First-principles data

1. cubic MgNiSn in F-43m: r²SCAN absorption cross section per unit volume of a small sphere in water from 400 to 700 nm 27 μm²/μm³, absorption cross section per unit volume of a small sphere in water from 700 to 1350 nm 5.1 μm²/μm³
2. monoclinic Tl3VCl6 in P21/c: HSE06 calculated band gap Eg 2.57 eV
3. tetragonal Mg2Hf in I4/mmm: r²SCAN DOS(EF) (with SOC) 0.44 per eV per atom, cohesion energy calculated with SO coupling 3.07 eV per atom
4. tetragonal TiNi14Zn in P4/mmm: r²SCAN saturation magnetic polarisation Js 0.51 T, spin polarization P at the Fermi energy -72 %